C6H16B2Cl4N2 (P-1) / GLLB-SC / computed smallest valence-to-conduction band gap at the same k-point 9.582 eV
intermetallic AgCu₂Al₄ (R3̄m), on the lattice of AgCu2Sn4 / HISS / average DOS within approximately ±0.2 eV of the Fermi level 0.303 states/eV per atom
MnFe₂SiGe (Pm) / HSE06 (remark: doubtful: it includes the strain energy of another functional's geometry) / formation energy per atom 0.0 eV atom⁻¹
Cs₂NaCoC₆N₆ (Fm3̄m), +2.4% biaxial strain in the (001) plane / GGA-PBEsol / atomic volume 21 Å³/atom
intermetallic CoNi₄Cu₃ (P2/m) / HISS / computed band gap 0.0 eV
intermetallic Ni₅AgIn₉ (P31m), -1% biaxial strain in the (0001) plane / HSE06 (remark: doubtful) / energy difference ΔE with respect to the unstrained lattice 2.405 meV atom⁻¹
intermetallic CrAl₃ (I4/mmm) / GGA-PBEsol / magnetic moment per atom 0.0 μB per atom
intermetallic ReCoIn (I4mm), on the lattice of MnCoIn / PBEsol+SOC / average DOS within approximately ±0.2 eV of the Fermi level 1.159 states/eV per atom
Fe9Al2Ga (C2/m), Immm order / MACE-MPA-0 (machine-learned potential) / atomic volume 12 Å³/atom
scandium cobalt titanium silicide (ScCoTiSi₂) (C2/m) / vdW-DF2 / average DOS within approximately ±0.2 eV of the Fermi level 0.614 states/eV per atom
SiSe₂ (C2) / HSE06 / computed band gap 3.2 eV; vs expt.: SiSe2 (phase not stated): band gap = 2.4 eV
C₅H₅NTe₃ (P1̄), at 1.5 GPa / PET-MAD-S 1.6+D3(BJ) (machine-learned potential) / atomic volume 13 Å³/atom
MgAl2O4 spinel (Fd-3m), -1% biaxial strain in the (110) plane / MACE-MPA-0 (machine-learned potential) / energy difference ΔE with respect to the unstrained lattice 2.368 meV atom⁻¹ / direction-averaged in-plane stress σ_ip (positive for tension) -3.942 GPa
NpP (P-6m2) / GGA-PBEsol / atomic volume 21 Å³/atom
intermetallic LaAgIn₅ (P4/mmm) / r²SCAN / elastic modulus C33 88.56 GPa / elastic modulus C44 21.48 GPa / ν_VRH 0.312 / polycrystalline longitudinal elastic wave velocity v_l 3.424 km/s / polycrystalline transverse sound velocity 1.790 km/s / elastic Debye temperature θ_D 201.7 K
SbS₃ (Cmcm) / vdW-DF-C09 / average DOS within approximately ±0.2 eV of the Fermi level 0.536 states/eV per atom
Gd2ScO2 (I4/mmm) / GGA-PBEsol / average DOS within approximately ±0.2 eV of the Fermi level 0.900 states/eV per atom / spin polarization P close to the Fermi level -0.55 % / largest atomic spin magnetic moment 6.841 μB
cerium cobalt boride (CeCo₃B₂) (P6/mmm) / GGA-PBEsol / formation energy per atom -0.5 eV atom⁻¹
HgGa₂Te₂Se₂ (P1) / SevenNet-l3i5 (machine-learned potential) / bulk elastic modulus 27 GPa
intermetallic Pt₃Rh₃Al₂ (Pmmm) / r²SCAN / cell length a 3.799 Å / b 3.842 Å / length of lattice vector c 7.778 Å / density 13.87 g/cc / average nearest-neighbor distance ⟨d_NN⟩ 2.699 Å
lanthanum scandium niobium silicide (LaScNb₂Si₂) (Ima2), on the lattice of LuScNb2Si2 / HSE06 / average DOS within approximately ±0.4 eV of the Fermi level 0.538 states/eV per atom
C₁₀H₄N₄S₄ (P2₁/c), at 4 GPa / rVV10 / electron band mass 2.44 mₑ
Cd2SSe (P4/mmm) / rSCAN / formation energy per atom -0.7 eV atom⁻¹
Mo2SSeTe2 (P3m1) / HSE06+D3(BJ) / computed band gap 0.7 eV
intermetallic TiGa₇ (Fm3̄m) / r²SCAN / average DOS within approximately ±0.2 eV of the Fermi level 0.497 states/eV per atom
intermetallic Ru₂CoSn (F4̄3m) / RPA@PBEsol (remark: doubtful: it includes the strain energy of another functional's geometry) / formation energy per atom 0.2 eV atom⁻¹
Cr2TaMoC4 (Pmm2) / LDA / average DOS within approximately ±0.2 eV of the Fermi level 0.482 states/eV per atom
CaPb₂SnTe₃S (Pm) / r²SCAN / electron band mass 0.31 mₑ
barium cadmium tin oxide (Ba₂CdSn₂O₇) (I4/mmm), at 10 GPa / HSE06 / computed smallest valence-to-conduction band gap at the same k-point 3.985 eV
CdPb₄Te₂Se₃ (Cm) / GFN1-xTB (tight binding) / lowest Γ-point phonon frequency excluding acoustic modes (imaginary reported as negative) -37.10 1/cm
SrMoF6 (C2/m) / GGA-PBEsol / magnetic moment per atom 0.2 μB per atom
Ga₇AlSe₅S₃ (P3m1), +2.25% biaxial strain in the (0001) plane, other dimensions held / HSE06+D3 / computed smallest valence-to-conduction band gap at the same k-point 1.800 eV / energy difference ΔE with respect to the unstrained lattice 9.464 meV atom⁻¹ / direction-averaged in-plane stress σ_ip (positive for tension) 2.600 GPa